Computed values

Calculations on EuSe2 (Immm) with r²SCAN (remark: doubtful: it includes the strain energy of another functional's geometry) yield a ΔH_f of -1.52 eV per atom.

With SOGGA, we obtain for Al4Np (Imma) (remark: not the ground state; doubtful: it includes the strain energy of another functional's geometry) a ΔH_f of 0.03 eV per atom.

With PET-MAD-S 1.6 (machine-learned potential), we obtain for AgK2Fr3SbP (R3m) a ΔH_f of -0.39 eV per atom.

Calculations on Ge5Si (P31m) with PET-OMAD-S (machine-learned potential) yield a ΔH_f of 0.01 eV per atom.

With PET-MAD-S 1.6+D3(BJ) (machine-learned potential), we obtain for InK3F4 (R3m) a ΔH_f of -2.71 eV per atom.

With PBEsol, we obtain for TlKTe2 (I4/mcm) a ΔH_f of -0.50 eV per atom.

Calculations on Na2AlGaP2H2 (Cm) with r²SCAN yield a ΔH_f of -0.53 eV per atom.

With PBEsol, we obtain for Rh4MnLa2B4 (C2/m) a ΔH_f of -0.63 eV per atom.

With rVV10, we obtain for Nb8SeS3 (I4mm) a ΔH_f of -0.65 eV per atom.

With rev-vdW-DF2, we obtain for TiHf2SiGe (Cm) (remark: doubtful: it includes the strain energy of another functional's geometry) a ΔH_f of -0.62 eV per atom.

With r2SCAN+rVV10, we obtain for Sr4NiO6 (R-3c) (remark: doubtful: it includes the strain energy of another functional's geometry) a ΔH_f of -2.58 eV per atom.

Calculations on TaAgSe2S (Cmc21) with MS-PBEl (remark: doubtful: it includes the strain energy of another functional's geometry) yield a ΔH_f of -0.49 eV per atom.

Calculations on W2B2C (Imm2) with revTPSS (remark: doubtful: it includes the strain energy of another functional's geometry) yield a ΔH_f of 0.21 eV per atom.

Calculations on Ga2In3Te5 (I4/mmm) with PET-OMat-S (machine-learned potential) yield a ΔH_f of -0.25 eV per atom.

With HSE06+D3(BJ), we obtain for a two-dimensional structure of Nb2ZrTe6 (C2/m) (1-layer slab) (remark: doubtful: it includes the strain energy of another functional's geometry) a ΔH_f of -0.43 eV per atom.

Calculations on In3Y4Mg (I4/mmm) with PET-MAD-S 1.6 (machine-learned potential) yield a ΔH_f of -0.53 eV per atom.

Calculations on HgCd5S2Se4 (P3) with PBEsol+D3 (remark: doubtful: it includes the strain energy of another functional's geometry) yield a ΔH_f of -0.52 eV per atom.

With r2SCAN+rVV10, we obtain for CoHf3Ge2 (Pnma) a ΔH_f of -0.66 eV per atom.

Calculations on MnAgIn2S4 (I-42m) with MACE-MPA-0 (machine-learned potential) yield a ΔH_f of -0.46 eV per atom.

Calculations on Sb6Se6Te2S (Cm) with MACE-MPA-0+D3(BJ) (machine-learned potential) yield a ΔH_f of -0.27 eV per atom.

Calculations on Sc3Ti3FeBiSb (P-6) with PET-OMat-S (machine-learned potential) yield a ΔH_f of -0.45 eV per atom.

With r2SCAN+D3(BJ)+SOC, we obtain for AlPt2Y (R-3m) a ΔH_f of -1.16 eV per atom.

With mBEEF, we obtain for BiHgBaNa (F-43m) (remark: doubtful: it includes the strain energy of another functional's geometry) a ΔH_f of -0.69 eV per atom.

Calculations on InSc2Y3N6 (Pmm2) with r²SCAN yield a ΔH_f of -1.70 eV per atom.